DFT results

an O dangling bond (backed by two Hf) with Cl in place of the O near the interface of amorphous HfO2 on monolayer WSe2, 1.5 Å into the amorphous HfO2 from interface 1 / HSE06+D3(BJ) (remark: one site in one model; shallow levels aren't counted) / stable charge state across the band gap of monolayer WSe2: 0.00 e
O dangling bond (backed by two Al) near the interface of amorphous Al2O3 on monolayer WSe2, 1.3 Å into the amorphous Al2O3 from interface 1 / HISS (remark: one site in one model; shallow levels aren't counted; a metastable neutral radical may be missing) / stable charge state across the band gap of monolayer WSe2: -1 e